Calculated properties

PaYRa₂O₆ [R3̄, no. 148] was studied in DFT (r2SCAN), where its enthalpy of formation equals -3.6 eV/atom.